Simulation summary

r2SCAN ΔSCF on r2SCAN+rVV10 geometries gives a C atom (in CH4GaO; bonded to 3 H and Ga) of the adsorbed product of the step O-GaMe2* + H2O → O-GaMe(OH)* + CH4 (earlier: GaMe3 binds at O-H and loses Me as CH4) on hydroxylated bixbyite In2O3(111), with 3.4 bridging OH per nm² (coverage 0.56 per nm²) (remark: its lab check passed, but had no case like this; the product may have lower forms) a C 1s BE (vs. E_vac of the adsorbate-free surface, one-point calibration to experiment) of 288.42 eV.

PBEsol ΔSCF on r2SCAN+rVV10 geometries predicts that a C atom (in a molecule with no bond to the surface; bonded to N and 3 C; one of 2 alike) of intact adsorbed Mo(NtBu)2(NMe2)2 on hydroxyl-covered (0001) face of alpha-Al2O3 bearing 15.3 bridged OH groups per square nanometre (coverage 0.73 per nm²) (remark: its lab check passed, but had no case like this) has a C 1s BE (vs. E_vac of the adsorbate-free surface, one-point calibration to experiment) of 290.44 eV.

HSE06 ΔSCF on r2SCAN+rVV10 geometries gives a C atom (in C2H5Zn; bonded to 2 H, C and Zn) of the adsorbed product of the step Ge-H* + ZnEt2 → Ge-ZnEt* + C2H6 on Ge(100)-(2×1), with one H on each dimer atom (coverage 0.78 per nm²) (remark: its lab check passed, but had no case like this; the product may have lower forms) a C 1s BE (vs. E_vac of the adsorbate-free surface, one-point calibration to experiment) of 288.39 eV.

r2SCAN ΔSCF on r2SCAN+rVV10 geometries predicts that a C atom (bonded to H, 2 C and Mg; C-C 1.39 to 1.49 Å, C-Mg 2.28 Å) of intact adsorbed MgCp2 on fluorinated m-HfO2(-111) at a coverage of 18.3 F atoms nm⁻² (coverage 0.76 per nm²) (remark: its lab check passed, but had no case like this; the surface is metastable, as it has a lower form; partly dissociated, with a bond stretched by over 18%; a bond of the surface opens) has a C 1s BE (vs. E_vac of the adsorbate-free surface, one-point calibration to experiment) of 291.01 eV.

RPBE ΔSCF on r2SCAN+rVV10 geometries gives a C atom (in C2H6N; bonded to 3 H and N; one of 2 alike) of the adsorbed product of the step ZrCp(NMe2)3 → Zr(C5H5)(NMe2)2* + NMe2* on bare TiN(100) (coverage 0.86 per nm²) (remark: its lab check passed, but had no case like this; the program warned about the relaxation's electronic state; the product may have lower forms; the hole is probably overscreened in this small cell) a binding energy of the C 1s photoemission line (zero at the Fermi level, calibrated using one measured line) of 286.10 eV.

r2SCAN ΔSCF on r2SCAN+rVV10 geometries gives a C atom (in C6H17HfN2S; bonded to 3 H and N; one of 2 alike) of the adsorbed product of the step O-Hf(NEtMe)3* + H2S → O-Hf(NEtMe)2(SH)* + HNEtMe (earlier: Hf(NEtMe)4 binds at O-H and loses NEtMe as HNEtMe) on (101) surface of α-cristobalite SiO2 with a single-silanol density of 4.9 nm⁻² (coverage 0.61 per nm²) (remark: its lab check passed, but had no case like this; the product may have lower forms) a C 1s BE (vs. E_vac of the adsorbate-free surface, one-point calibration to experiment) of 290.60 eV.

HSE06 ΔSCF on r2SCAN+rVV10 geometries gives a C atom (in C9H17N2Zr; bonded to 3 H and N; C-N 1.47 Å; one of 2 alike) of the adsorbed product of the step O-H* + ZrCp(NMe2)3 → O-Zr(C5H5)(NMe2)2* + HNMe2 on surface-hydroxylated m-ZrO2(001) (7.5 OH_br/nm²) (coverage 0.93 per nm²) (remark: its lab check passed, but had no case like this; the product may have lower forms) a C 1s BE (vs. E_vac of the adsorbate-free surface, one-point calibration to experiment) of 290.43 eV.

r2SCAN ΔSCF on r2SCAN+rVV10 geometries predicts that a C atom (bonded to 3 H and C) of intact adsorbed (1,3-cyclohexadiene)(methylcyclopentadienyl)iridium on adsorbate-free Cu (111) facet (coverage 0.67 per nm²) (remark: its lab check passed, but had no case like this; partly dissociated, with a bond stretched by over 18%) has a binding energy of the C 1s photoemission line (zero at the Fermi level, calibrated using one measured line) of 284.78 eV.

PBEsol ΔSCF on r2SCAN+rVV10 geometries predicts that a C atom (bonded to 2 H and C, and to 3 W of the surface; one of 2 alike) of intact adsorbed (2,4-dimethylpentadienyl)(ethylcyclopentadienyl)ruthenium on adsorbate-free W (110) facet (coverage 0.88 per nm²) (remark: its lab check passed, but had no case like this; partly dissociated, with a bond stretched by over 18%) has a binding energy of the C 1s photoemission line (zero at the Fermi level, calibrated using one measured line) of 284.62 eV.

RPBE ΔSCF on r2SCAN+rVV10 geometries predicts that a C atom (in C2H5Al; bonded to 2 H and Al, and to 2 Ta of the surface) of reacted AlMe2Cl (split into C2H5Al (on Ta), H (on Ta) and Cl (on Ta)) on bare Ta(110) (coverage 0.81 per nm²) (remark: its lab check passed, but had no case like this; other products may be lower) has a binding energy of the C 1s photoemission line (zero at the Fermi level, calibrated using one measured line) of 283.25 eV.

RPBE ΔSCF on r2SCAN+rVV10 geometries predicts that a C atom (in C5MoO5; bonded to O and Mo, and to 2 Co of the surface) of the adsorbed product of the step Mo(CO)6 → Mo(CO)5* + CO* on adsorbate-free Co (0001) facet (coverage 1.19 per nm²) (remark: its lab check passed, but had no case like this; the product may have lower forms) has a binding energy of the C 1s photoemission line (zero at the Fermi level, calibrated using one measured line) of 285.42 eV.

HSE06 ΔSCF on r2SCAN+rVV10 geometries predicts that a C atom (bonded to O and Mo, and to N of the surface; one of 2 alike) of intact adsorbed Mo(CO)6 on bare β-Si3N4(0001) (coverage 0.67 per nm²) (remark: its lab check passed, but had no case like this; the surface is metastable, as it has a lower form; at best metastable, as a reacted form is lower; less sure, as electrons probably drifted into a level that the hole pulls down) has a C 1s BE (vs. E_vac of the adsorbate-free surface, one-point calibration to experiment) of 292.81 eV.

PBEsol ΔSCF on r2SCAN+rVV10 geometries predicts that a C atom (in C5H5; bonded to H and 2 C; one of 4 alike) of the adsorbed product of the step Si-H* + CoCp2 → Si-C5H5* + CoH(C5H5) on Si(100)-(2×1), with one H on each dimer atom (coverage 0.85 per nm²) (remark: the product may have lower forms) has a C 1s BE (vs. E_vac of the adsorbate-free surface, one-point calibration to experiment) of 288.78 eV.

RPBE ΔSCF on r2SCAN+rVV10 geometries predicts that a C atom (bonded to O and Mo, and to Ti of the surface) of intact adsorbed Mo(CO)6 on clean C54-TiSi2(001) (coverage 0.64 per nm²) (remark: its lab check passed, but had no case like this; the thin slab distorts; the surface is metastable, as it has a lower form; at best metastable, as a reacted form is lower) has a binding energy of the C 1s photoemission line (zero at the Fermi level, calibrated using one measured line) of 285.45 eV.

RPBE ΔSCF on r2SCAN+rVV10 geometries gives a C atom (bonded to 3 H and Hf, and to 3 Mo of the surface) of intact adsorbed Hf(MeCp)2Me(OMe) on bare Mo(110) (coverage 0.65 per nm²) (remark: its lab check passed, but had no case like this; partly dissociated, with a bond stretched by over 18%; at best metastable, as a reacted form is lower) a binding energy of the C 1s photoemission line (zero at the Fermi level, calibrated using one measured line) of 284.95 eV.

r2SCAN ΔSCF on r2SCAN+rVV10 geometries gives a C atom (in C3H7Cl2Si; bonded to 2 H and 2 C) of reacted Si(nPr)Cl3 (split into C3H7Cl2Si (on Cu and O) and Cl (on Cu)) on pristine Cu2O(111) (coverage 0.81 per nm²) (remark: its lab check passed, but had no case like this; another termination may be more stable; the surface is metastable, as it has a lower form; includes a rearrangement of the slab; other products may be lower) a C 1s BE (vs. E_vac of the adsorbate-free surface, one-point calibration to experiment) of 290.41 eV.

HSE06 ΔSCF on r2SCAN+rVV10 geometries predicts that a C atom (in C6H16NSi; bonded to H, N and 2 C; one of 2 alike) of reacted SiH3(NiPr2) (split into C6H16ClNSi (with Cl from the slab, with no bond to the surface) and H (on Ge)) on Si0.5Ge0.5(100)(2×1) surface with one chlorine atom bonded to each end of every dimer (coverage 0.82 per nm²) (remark: its lab check passed, but had no case like this; one random arrangement of the alloy; other products may be lower) has a C 1s BE (vs. E_vac of the adsorbate-free surface, one-point calibration to experiment) of 291.02 eV.